Calculations on an O atom (bonded to 3 In and 1 Zn at 1.97 to 2.52 Å) in amorphous mixed oxide of indium, gallium and zinc in the atomic proportions 5:1:3 (defect-free, quenched sample 1) with r2SCAN (remark: such values missed their lab check; a learned potential made the glass) yield a quadrupole coupling C_Q of ¹⁷O of 3.97 MHz and a field-gradient asymmetry η of 0.65.
Calculations on a free-standing 0.74 nm thick (111) film of NiAl (space group Pm-3m) (9 atomic layers, both faces Al-terminated, with 7.1 Cl atoms/nm² adsorbed in an ordered layer on the top face, 300 K, current along [1-21]) with r2SCAN (remark: not checked against measurements) yield a ballistic conductance per width (Fermi level shifted by -0.2 eV) of 7.59 G₀/nm, a ballistic conductance per width (Fermi level shifted by -0.1 eV) of 8.00 G₀/nm, a ballistic conductance per width (Fermi level shifted by +0.1 eV) of 9.85 G₀/nm and a ballistic conductance per width (Fermi level shifted by +0.2 eV) of 10.5 G₀/nm.